When the aqueous cleavage of the Si-N bond of Si(NH2)2-NH in the ring Si(NH2)2NH(SiH2NH)2 (a cluster model of silicon nitride) by acid hydrolysis with H3O⁺ (3 further explicit waters, etchant at 1 mol/L, associative path) is calculated with PBE0-D3(BJ)/SMD//B3LYP-D4 (remark: this method missed its lab check; the change with temperature is unreliable; probably overstates the barrier, as another protonated group would leave first; another path, with a much lower barrier, may be taken instead; ωB97M-V's Si-N barriers are far below those from measured etch rates), the log10 of the per-bond transition state theory rate in s⁻¹ at 80 °C in 1 M etchant is 3.8 and the log10 of the per-bond transition state theory rate in s⁻¹ at 160 °C in 1 M etchant is 5.2.
We ran B2GP-PLYP-D3(BJ)//ωB97X-D3(BJ) on the gas-phase dissociative electron attachment e⁻ + SiF3(dmae) → SiF2(dmae)⁻ (rearranged) + F (dmae: 2-dimethylaminoethoxo) (remark: not checked against measurements) and found that its 0 K thermochemical threshold energy is 5.19 eV.
We ran a collision-limit estimate on ωB97M(2)//PBE0-D3(BJ) with Lindemann falloff on the gas-phase reaction Al(CH3)Br2 → AlBr2 + CH3 (remark: not checked against measurements) and found that its log10(k_max / s⁻¹) at 300 °C in 100 Pa N2, with k_max an upper bound on the rate constant is -13.9.
We ran r²SCAN+rVV10 on W(NtBu)2(NMe2)2 adsorbed on hydroxylated monoclinic HfO2(-111), with 2.3 terminal OH and 2.3 bridging OH per nm² (molecular adsorbate, areal density 0.57 nm⁻²) (remark: not checked against measurements; at best metastable, as a reacted form is lower in r2SCAN+rVV10) and found that its adsorption energy E_ads (negative = exothermic) is -2.07 eV.
We ran RPBE//r²SCAN+rVV10 on the reaction O-GaEt2* + H2O → O-GaEt(OH)* + C2H6 (co-reactant's ligand exchange; following O-H* + GaEt3 → O-GaEt2* + C2H6; the grafted Ga is bonded to two O of the surface) on amorphous InGaZnO4 with 6.9 OH/nm² (in-plane supercell area 1.16 nm²) (remark: r2SCAN+rVV10 missed its lab check on barriers; a lower path may exist; one patch of a glass that a learned potential made) and found that its ΔE‡ measured from the infinitely separated reactants is 0.97 eV and its reverse activation energy from the adsorbed products is 1.89 eV.
We ran DD-r²SCAN on the H-As pair (H(i)–As(Si)) in 4H-CSi (space group #186) (ground-state structure at each charge state q) (remark: the pair may not be bound; not checked against measurements) and found that its lowest eigenvalue of the elastic dipole tensor in charge state +2, with the Fermi level at the VBM (positive for lattice expansion) is 0.9 eV, its elastic dipole P_mid (intermediate eigenvalue, positive for outward expansion of the crystal), charge +2, EF = VBM is 5.7 eV and its largest elastic dipole eigenvalue at charge +2, Fermi energy at the valence-band maximum (positive if the lattice expands) is 11.8 eV.
We ran TASK on r²SCAN geometries on Sb-doped ZnO (P63mc, 1.39% of Zn sites substituted, 5.9×10²⁰ cm⁻³) (without spin-orbit coupling, r2SCAN cell size and shape kept as before doping, periodically spaced neutral dopants, local point group 3m) (remark: not checked against measurements; another form is close in energy, and other methods may prefer it) and found that its Fermi level relative to the conduction band minimum in the rigid-band model of the undoped host with the same number of electrons is 0.789 eV and its rigid-band density of states at the Fermi level of the undoped host at the same electron concentration is 1.4e+21 per eV per cm³.
We ran r²SCAN-D4//ωB97X-D3(BJ) on the gas-phase ion-pair formation e⁻ + BH2(NMe2) → BH(NMe2)⁺ + H⁻ + e⁻ (remark: not checked against measurements) and found that its 0 K thermochemical threshold energy is 10.18 eV.
We ran r²SCAN + spin-orbit coupling on Nb2Se3 (space group P21/m) (r2SCAN structure, axes b < a < c) and found that its average Fermi velocity is 2.75 ×10⁵ m/s.
We ran r²SCAN+rVV10 on the tetragonal P42/nmc phase of ZrO2 with La (6.25% of cation sites) and Ti (3.12% of cation sites), charge-balanced by vacancies on 1.56% of the O sublattice (zero external stress, random alloy modelled by one Zr29La2TiO63 SQS) (remark: this method missed its lab check) and found that its relative energy with respect to the ferroelectric Pca2_1 phase is -12.2 meV per formula unit.
When SiMe3Cl adsorbed on α-cristobalite SiO2(101) with 2.4 OSiMe3 and 2.4 OH per nm² (coverage 0.61 per nm², intact) is calculated with RPA@PBEsol//r²SCAN+rVV10 (remark: not checked against measurements; one of several forms of this termination), the adsorption energy E_ads (negative = exothermic) is -0.24 eV.
We ran PBEsol on HSE06 geometries on an O vacancy (charge +2; 0.4 Å into the orthorhombic Hf0.5Zr0.5O2 from the interface; nearest its centre are O at 1.6 Å, Hf at 2.2 Å and Zr at 2.3 Å) in a stack of amorphous SiO2 with an orthorhombic Hf0.5Zr0.5O2(100) overlayer (remark: atoms' shifts narrowly missed their lab check; one small model of the interface; the alloy is an ordered stand-in; atoms move off their sites) and found that its initial-state O 1s binding energy shift due to the defect, for a single atom 1.6 Å from the defect centre is 0.42 eV, its initial-state Hf 4f binding energy shift due to the defect, for a single atom 2.2 Å from the defect centre is 0.93 eV, its initial-state Zr 3d binding energy shift due to the defect, for a single atom 2.3 Å from the defect centre is 0.68 eV, its initial-state O 1s binding energy shift due to the defect, for a single atom 2.3 Å from the defect centre is 0.68 eV, its initial-state O 1s binding energy shift due to the defect, for a single atom 2.4 Å from the defect centre is 0.76 eV and its initial-state O 1s BE shift due to the defect for the atom with the lower of 2 distinct values 2.9 Å from its center is 0.27 eV.